Computed values

formula, symmetry, system, functional, remark, surface formation energy [J/m²]
BaHOCl, Pnma, "(010) surface, 11.9 Å film", DFT (PBEsol), -, 0.28
ThPtIn, P-62m, "(10-10) surface, 13.0 Å film", PET-OMat-S (machine-learned potential), -, 1.24
TaMg2N3(110) surface, C2/c, thickness t = 5.0 Å, SevenNet-0 (machine-learned potential), -, 1.30
Hf2C(10-11) surface, R-3m, thickness t = 11.1 Å, DFT-LDA, doubtful: it includes the strain energy of another functional's geometry, 2.69
ordered Cd0.5Hg0.5Te(11-20) surface, P3m1, thickness t = 6.9 Å, PET-OMat-S (machine-learned potential), -, 0.13
ZrSc5Sb6(010) surface, C2/m, thickness t = 6.1 Å, hybrid DFT (HSE06), doubtful: it includes the strain energy of another functional's geometry, 1.17
Al5PtRh4(110) surface, P4/mmm, thickness t = 6.2 Å, hybrid DFT (HSE06), doubtful: it includes the strain energy of another functional's geometry, 1.91
rutile HfO2(001) surface, -, thickness t = 9.6 Å, DFT-LDA, doubtful: it includes the strain energy of another functional's geometry, 2.08
Ga3NAsSb, Cm, "(010) surface, 5.7 Å film", r2SCAN+SOC, doubtful: it includes the strain energy of another functional's geometry, 0.56
Cs2AuBr7, I4/mmm, "(100) surface, 8.0 Å film", hybrid DFT (HSE06), -, 0.06
SnHf5Sb2(101) surface, I4/mcm, thickness t = 10.0 Å, DFT (r2SCAN), -, 1.28
Mg2SeTe, R-3m, "(11-20) surface, 10.0 Å film", MS0, doubtful: it includes the strain energy of another functional's geometry, 0.61
ThPo2Br2(001) surface, C2/m, thickness t = 20.2 Å, BEEF-vdW, doubtful: it includes the strain energy of another functional's geometry, 0.08
ordered Sr1.5Ca0.5Zn(110) surface, P4/mmm, thickness t = 8.2 Å, r2SCAN+SOC, -, 0.53
Ir2La5(001) surface, C2/c, thickness t = 3.6 Å, DFT (PBEsol), -, 0.98
Bi2Pd4Ca(100) surface, P42/mnm, thickness t = 4.0 Å, hybrid DFT (HSE06), doubtful: it includes the strain energy of another functional's geometry, 0.96
Y2CaTe3(010) surface, Immm, thickness t = 12.2 Å, DFT (r2SCAN), -, 0.39
TiCu2, Cmcm, "(100) surface, 7.9 Å film", DFT (r2SCAN), -, 2.29
BaIr2B2, I4/mmm, "(101) surface, 11.1 Å film", DFT (r2SCAN), -, 1.50
Ti5ZnGa2, I4/mmm, "(100) surface, 4.0 Å film", DFT (PBEsol), -, 1.81
CoPTe(010) surface, P21/c, thickness t = 5.8 Å, DFT (PBEsol), -, 1.21
Ni2CoRu(11-20) surface, P-6m2, thickness t = 7.6 Å, WC, doubtful: it includes the strain energy of another functional's geometry, 3.06
Co2Fe3Mn(010) surface, Cmmm, thickness t = 11.9 Å, r2SCAN+rVV10, doubtful: it includes the strain energy of another functional's geometry, 3.02
OsLi3O4(010) surface, C2/m, thickness t = 4.3 Å, SevenNet-l3i5 (machine-learned potential), not the ground state, 1.26